Simulation summary

Formula, Symmetry, Case, Method, Maximum host-atom displacement [angstrom]
rhombohedral BiAlO3, R3c, "neutral Va_O defect, 40-atom supercell", PBEsol, 0.397
Na2NiAlF7 weberite, -, "neutral Li_i defect, 44-atom supercell", PBEsol, 0.494
Li2Ca, Fd-3m, "neutral H interstitial, 24-atom cell", PBEsol, 0.145
NbWSe4, P-6m2, "neutral Cu interstitial, under -2.4% of biaxial strain in the (0001) plane, 24-atom cell", PBE+D3(BJ), 0.236
Sb2SeTe2, R3m, "neutral Li_i defect, 35-atom supercell", PBE+D3(BJ), 0.315
BaTiSi3O9, P-6c2, "neutral H_i defect, 28-atom supercell", r2SCAN, 0.300
Ba2SrTi3O9, P4mm, "neutral Va_O defect (site 4 of 6), 30-atom supercell", PBEsol, 0.270
rock-salt PbSe, Fm-3m, "neutral Pb interstitial, 32-atom cell", r2SCAN, 0.481
Pt3In7, Im-3m, "neutral Pt_i defect, 40-atom supercell", PBEsol, 0.100
Al5InGa2P6As2, P1, "neutral Cu_i defect, 32-atom supercell", r2SCAN, 0.116
InPS4, I-4, "neutral S_i defect, 30-atom supercell", LDA, 0.562
InP, I-4m2, "neutral P_i defect, biaxially strained by -1.5% in the (001) plane, cell of 32 atoms", PBE, 0.920
hcp Al, P6_3/mmc, "neutral O_i defect, 36-atom supercell", PBEsol, 0.166
sphalerite-type CdSe, -, "neutral O_i defect, 32-atom supercell", PBE, 0.746
YTiGe, P4/nmm, "neutral Y_i defect, 24-atom supercell", r2SCAN, 0.340
Ti2CuAl, Pmmm, "neutral N_i defect, 32-atom supercell", PBE, 0.102
CuCrS2, R3m, "neutral S_i defect, 28-atom supercell", r2SCAN, 0.621
hollandite KIr4O8, I4/m, "neutral B_i defect, 26-atom supercell", PBE, 1.552
Pb2ZrTiO6, P4mm, "neutral Li_i defect, 30-atom supercell", PBE, 0.840
MnS, R-3m, "neutral S_i defect, 28-atom supercell", PBEsol, 1.058
tetragonal BiOBr, P4/nmm, "neutral O interstitial, 24-atom cell", r2SCAN+D3(BJ), 0.778
ordered Si0.5Ge0.5, Pmma, "neutral Li_i defect, 32-atom supercell", PBE, 0.088
Te6O11Br2, Cmcm, "neutral O_i defect, 38-atom supercell", PBE+D3(BJ), 0.156
ordered W0.5Mo0.5S2, P-6m2, "neutral F_i defect, 24-atom supercell", PBE+D3(BJ), 0.156
In5GaN6, P3m1, "neutral Ga_i defect, 36-atom supercell", PBEsol, 1.312
PdTe2, P-3m1, "neutral O interstitial, 27-atom cell", PBEsol, 0.392
ordered In0.75Ga0.25N, R3m, "neutral In_i defect, 32-atom supercell", PBEsol, 2.627
SnGeSi2O8, Imm2, "neutral H_i defect, 36-atom supercell", PBEsol, 0.274
FeNiB2, I-4m2, "neutral B vacancy (site 2 of 2), 32-atom cell", PBEsol, 0.087
Si6Ge3CSn2, P1, "neutral Va_Ge defect (next to 1 C), 36-atom supercell", PBEsol, 0.521
NaCl-type BaSe, -, "neutral O_i defect, 32-atom supercell", PBEsol, 0.293
SnSi2Ge3, P3m1, "neutral O_i defect, 24-atom supercell", PBEsol, 0.442